{"formula": "Cs2CeSe2I2", "sg": "I4/mmm", "xc": "r2SCAN+rVV10 shifted to the HSE06 gap", "n⊥c (λ = 589 nm)": 3.52, "c-axis refractive index at 589 nm": 2.75}
{"formula": "Mg-In-Ga compound Mg4In4Ga", "sg": "I4/mmm", "xc": "r²SCAN", "cell volume per atom [A^3/atom]": 22.4}
{"formula": "Ag2PO4", "sg": "I4/mmm", "xc": "r²SCAN", "local magnetic moment on Ag [Bohr magnetons]": 0.16, "local magnetic moment on O [Bohr magnetons]": 0.08}
{"formula": "KBaOF", "sg": "R3m", "xc": "r2SCAN+SOC", "spin splitting ΔEVB [meV]": 17, "VB spin-splitting coefficient α [eV Å]": 0.10, "spin splitting of the conduction band [meV]": 0.00, "k-linear conduction-band spin-splitting coefficient [eV Å]": 0.06}
{"formula": "cesium indium thorium bromide (CsInThBr6)", "sg": "P-31c", "xc": "r2SCAN+rVV10", "average volume of cesium atoms by Bader partitioning [Å3]": 41.7, "average volume of indium atoms by Bader partitioning [Å3]": 33.6, "average volume of thorium atoms by Bader partitioning [Å3]": 21.3, "average volume of bromine atoms by Bader partitioning [Å3]": 42.1}
{"formula": "Sr3(BO3)P", "sg": "P63/mmc", "xc": "r²SCAN", "B 2p electron count per atom (filled states)": 1.0, "band center ε_2p − E_VBM of occupied B states [eV]": -5.70, "P 3p electron count per atom (filled states)": 4.9, "band center ε_3p − E_VBM of occupied P states [eV]": -0.56, "O 2p electron count per atom (filled states)": 5.1, "band center ε_2p − E_VBM of occupied O states [eV]": -4.14}
{"formula": "strontium calcium cadmium phosphide (SrCaCdP2)", "sg": "Cmc21", "xc": "r2SCAN+rVV10 shifted to the HSE06 gap", "theoretical absorption onset relative to the band gap [eV]": 0.22, "threshold energy for direct absorption of 10 per micrometer [eV]": 2.67, "589 nm absorption coefficient due to k-conserving transitions [per μm]": 1.8, "ideal solar cell efficiency for a 0.5 μm thick absorber with direct absorption only [%]": 20.0}
{"formula": "ordered Cs0.25Li0.75NO3", "sg": "R32", "xc": "r²SCAN", "Cs 5p electron count per atom (filled states)": 6.0, "band center ε_5p − E_VBM of occupied Cs states [eV]": -6.21, "N 2p electron count per atom (filled states)": 1.8, "band center ε_2p − E_VBM of occupied N states [eV]": -8.23, "O 2p electron count per atom (filled states)": 4.5, "band center ε_2p − E_VBM of occupied O states [eV]": -3.46}